First-principles data

compound & space group & system & method & result \\
\hline
TaNbO$_{5}$ & No. 6 & - & DFT-PBEsol & atomic volume 13.8 A^3/atom \\
SnGeBi4Se4Te4 & - & sheet & DFT-PBEsol & ⟨d$_{NN}$⟩ 2.897 angstrom; vertical distance between the top and bottom atoms 10.84 angstrom; lattice parameter along the a axis 4.204 angstrom; b 7.291 angstrom; first-shell ⟨d⟩ at the Bi site 2.980 angstrom \\
Sr$_{2}$ZrRuO$_{6}$ & No. 87 & +3.6% equibiaxial strain in (001), other strain components zero & DFT-PBEsol & N(E) within ~0.2 eV of E$_{F}$ 0.280 states/eV per atom; DOS spin polarization near E$_{F}$ -94.53 %; largest local magnetic moment (spin contribution) 1.400 Bohr magnetons; ΔE vs. the undeformed cell 36.48 meV per atom; average in-plane stress (tensile positive) 11.99 GPa \\
Ge$_{2}$SiN$_{4}$ & No. 6 & uniaxially strained by +2% along [010], zero transverse strain & HSE06@PBE & computed E$_{gap}$ 4.39 eV \\